Crystal & Space group & Method & E$_f$ [eV/atom] \\
\hline
IrLaSbO$_6$ & #163 & DFT (PBEsol) & -1.89 \\
ordered Sn$_{0.125}$Ge$_{0.125}$Si$_{0.75}$ & #1 & DFT (r2SCAN) & 0.06 \\